Within r2SCAN, Fe9Pb2Ge7 (P6/mmm) is found to have a volume of 15.7 Å³/atom.